crystal	symmetry	system	functional	remark	result
4H-silicon carbide	-	N–Mg defect pair (N(C)–Mg(Si)), lowest formation energy configuration for each q	HSE06 hybrid DFT	not checked against measurements	relaxation volume ΔV_rel of the -1 charge state, Fermi energy at the valence band edge 4.4 Å³; defect relaxation volume in charge state -1 at E_F = E_CBM 4.0 Å³; strain derivative of the defect formation energy, dE_f/dε, for biaxial tension in the (001) plane, q = -1, E_F at the VBM -107 meV/%; strain derivative of the defect formation energy for uniaxial stress along [100] (tensile strain positive), charge state -1, E_F at the VBM, minimum over defect orientations -48 meV/%; strain coefficient of the formation energy (tension positive) for uniaxial loading along [100] with free lateral relaxation, most positive over orientations, charge -1, Fermi level at E_V -31 meV/%
monoclinic HfO2	P21/c	Zr on Hf's site next to interstitial O, charge -1, spin 1/2, about C1 symmetry, nucleus: Hf with 8 O at 2.06 to 2.31 Å, 2.1 Å from the atom with the most spin	DD-PBE0 on HSE06 geometries	this charge is never the stable one; the isotropic part lacks core polarization	A_iso(¹⁷⁷Hf) -25.8 MHz; ¹⁷⁷Hf anisotropic hyperfine parameter b (A∥ = a + 2b) -0.58 MHz